cubic BAs (F-43m), Be on B's site next to a vacancy of B, in its lowest form at each charge | HSE06 hybrid DFT (remark: the spin is unsure; not checked against measurements) | lowest principal value of the elastic dipole (positive if it expands the crystal) (charge 0): -8.4 eV | middle principal value of the elastic dipole (positive if it expands the crystal) (charge 0): 2.9 eV | highest principal value of the elastic dipole (positive if it expands the crystal) (charge 0): 14.2 eV
BN (F-43m), O on N's site next to Si on B's site, in its lowest form at each charge | HSE06 hybrid DFT (remark: not checked against measurements) | lowest principal value of the elastic dipole (positive if it expands the crystal) (charge 0): 4.2 eV | middle principal value of the elastic dipole (positive if it expands the crystal) (charge 0): 21.4 eV | highest principal value of the elastic dipole (positive if it expands the crystal) (charge 0): 42.2 eV
baddeleyite (zirconia), Ge$_{\mathrm{Zr}}$–Ge$_{\mathrm{Zr}}$, energetically preferred configuration in each charge state | DD-r2SCAN (remark: the supercell may bias an open shell's anisotropy; not checked against measurements) | lowest principal value of the elastic dipole (positive if it expands the crystal) (charge +1, Fermi level at the valence band top): -29.4 eV | middle principal value of the elastic dipole (positive if it expands the crystal) (charge +1, Fermi level at the valence band top): -14.7 eV | highest principal value of the elastic dipole (positive if it expands the crystal) (charge +1, Fermi level at the valence band top): 3.5 eV
wurtzite aluminum nitride, B$_{\mathrm{Al}}$–Zr$_{\mathrm{Al}}$, energetically preferred configuration in each charge state | r2SCAN meta-GGA (remark: not checked against measurements) | lowest principal value of the elastic dipole (positive if it expands the crystal) (charge 0): -6.1 eV | middle principal value of the elastic dipole (positive if it expands the crystal) (charge 0): 0.0 eV | highest principal value of the elastic dipole (positive if it expands the crystal) (charge 0): 4.3 eV
diamond cubic silicon, Au$_{\mathrm{Si}}$–Bi$_{\mathrm{Si}}$, energetically preferred configuration in each charge state | r2SCAN meta-GGA | lowest principal value of the elastic dipole (positive if it expands the crystal) (charge -1, Fermi level at the valence band top): 6.4 eV | middle principal value of the elastic dipole (positive if it expands the crystal) (charge -1, Fermi level at the valence band top): 12.7 eV | highest principal value of the elastic dipole (positive if it expands the crystal) (charge -1, Fermi level at the valence band top): 15.2 eV
rutile GeO2 (P42/mnm), interstitial Br, in the lowest form on its migration path | r2SCAN meta-GGA (remark: a rival form or path lies close; not checked against measurements) | lowest principal value of the elastic dipole (positive if it expands the crystal) (charge -1, Fermi level at the valence band top): 17.2 eV | middle principal value of the elastic dipole (positive if it expands the crystal) (charge -1, Fermi level at the valence band top): 47.9 eV | highest principal value of the elastic dipole (positive if it expands the crystal) (charge -1, Fermi level at the valence band top): 56.1 eV
alpha-gallium nitride, Li$_{\mathrm{Ga}}$–Be$_{\mathrm{i}}$, energetically preferred configuration in each charge state | HSEsol (remark: not checked against measurements) | lowest principal value of the elastic dipole (positive if it expands the crystal) (charge +1, Fermi level at the valence band top): -1.2 eV | middle principal value of the elastic dipole (positive if it expands the crystal) (charge +1, Fermi level at the valence band top): 1.2 eV | highest principal value of the elastic dipole (positive if it expands the crystal) (charge +1, Fermi level at the valence band top): 8.8 eV
B3 aluminum arsenide, Si$_{\mathrm{Al}}$–v$_{\mathrm{As}}$, energetically preferred configuration in each charge state | DD-r2SCAN (remark: the pair may not be bound; not checked against measurements) | lowest principal value of the elastic dipole (positive if it expands the crystal) (charge +2, Fermi level at the valence band top): -0.4 eV | middle principal value of the elastic dipole (positive if it expands the crystal) (charge +2, Fermi level at the valence band top): -0.4 eV | highest principal value of the elastic dipole (positive if it expands the crystal) (charge +2, Fermi level at the valence band top): -0.1 eV
zircon (ZrSiO$_4$), N$_{\mathrm{O}}$–v$_{\mathrm{O}}$, energetically preferred configuration in each charge state | r2SCAN meta-GGA (remark: not checked against measurements) | lowest principal value of the elastic dipole (positive if it expands the crystal) (charge -1, Fermi level at the valence band top): -3.1 eV | middle principal value of the elastic dipole (positive if it expands the crystal) (charge -1, Fermi level at the valence band top): 0.4 eV | highest principal value of the elastic dipole (positive if it expands the crystal) (charge -1, Fermi level at the valence band top): 1.0 eV
Si2N2O (Cmc21), C on N's site next to N on O's site, in its lowest form at each charge | DD-r2SCAN (remark: the supercell may bias an open shell's anisotropy; not checked against measurements) | lowest principal value of the elastic dipole (positive if it expands the crystal) (charge -1, Fermi level at the valence band top): 5.4 eV | middle principal value of the elastic dipole (positive if it expands the crystal) (charge -1, Fermi level at the valence band top): 8.9 eV | highest principal value of the elastic dipole (positive if it expands the crystal) (charge -1, Fermi level at the valence band top): 11.9 eV
α-alumina (R$\bar{3}$c, no. 167), La$_{\mathrm{Al}}$–Si$_{\mathrm{Al}}$, energetically preferred configuration in each charge state | DD-r2SCAN (remark: not checked against measurements) | lowest principal value of the elastic dipole (positive if it expands the crystal) (charge -1, Fermi level at the valence band top): 31.1 eV | middle principal value of the elastic dipole (positive if it expands the crystal) (charge -1, Fermi level at the valence band top): 54.3 eV | highest principal value of the elastic dipole (positive if it expands the crystal) (charge -1, Fermi level at the valence band top): 61.0 eV
rutile tin dioxide, point defect Ca$_{\mathrm{Sn}}$, energetically preferred configuration in each charge state | DD-r2SCAN (remark: the supercell may bias an open shell's anisotropy; not checked against measurements) | lowest principal value of the elastic dipole (positive if it expands the crystal) (charge 0): 11.4 eV | middle principal value of the elastic dipole (positive if it expands the crystal) (charge 0): 18.8 eV | highest principal value of the elastic dipole (positive if it expands the crystal) (charge 0): 23.8 eV
baddeleyite-type hafnium oxide, Sn$_{\mathrm{Hf}}$–Cu$_{\mathrm{i}}$, energetically preferred configuration in each charge state | HSE06 hybrid DFT (remark: not checked against measurements) | lowest principal value of the elastic dipole (positive if it expands the crystal) (charge +1, Fermi level at the valence band top): 3.9 eV | middle principal value of the elastic dipole (positive if it expands the crystal) (charge +1, Fermi level at the valence band top): 11.7 eV | highest principal value of the elastic dipole (positive if it expands the crystal) (charge +1, Fermi level at the valence band top): 12.3 eV
wurtzite ZnO (P63mc), Pt on Zn's site, in its lowest form at each charge | DD-r2SCAN (remark: the spin is unsure; not checked against measurements) | lowest principal value of the elastic dipole (positive if it expands the crystal) (charge +2, Fermi level at the valence band top): 7.7 eV | middle principal value of the elastic dipole (positive if it expands the crystal) (charge +2, Fermi level at the valence band top): 15.1 eV | highest principal value of the elastic dipole (positive if it expands the crystal) (charge +2, Fermi level at the valence band top): 15.1 eV
4H-silicon carbide, As$_{\mathrm{Si}}$–Be$_{\mathrm{Si}}$, energetically preferred configuration in each charge state | r2SCAN meta-GGA (remark: not checked against measurements) | lowest principal value of the elastic dipole (positive if it expands the crystal) (charge -1, Fermi level at the valence band top): 0.0 eV | middle principal value of the elastic dipole (positive if it expands the crystal) (charge -1, Fermi level at the valence band top): 0.1 eV | highest principal value of the elastic dipole (positive if it expands the crystal) (charge -1, Fermi level at the valence band top): 4.1 eV
zinc-blende gallium arsenide, O$_{\mathrm{As}}$–Si$_{\mathrm{As}}$, energetically preferred configuration in each charge state | r2SCAN meta-GGA | lowest principal value of the elastic dipole (positive if it expands the crystal) (charge 0): -10.6 eV | middle principal value of the elastic dipole (positive if it expands the crystal) (charge 0): -10.6 eV | highest principal value of the elastic dipole (positive if it expands the crystal) (charge 0): -0.6 eV